Simulation summary

* Nb4NiPdS8 (#2): WC density of states within about 0.4 eV of the Fermi level 0.610 states/eV per atom